1. rock salt MgSe, Ir<sub>Mg</sub>, 1 out of 16: SCAN+rVV10 net spin magnetization integrated over the cell 1 μ_B, largest on-site spin moment 0.534 μ_B